Simulation summary

Crystal, Symmetry, System, Theory, Average volume per atom [Å3/atom]
VW3Se8, P-6m2, (10-10) in-plane biaxial strain of -0.8%, rev-vdW-DF2, 20
CIF3 (iodotrifluoromethane), Cmc21, -, PBEsol+D3, 19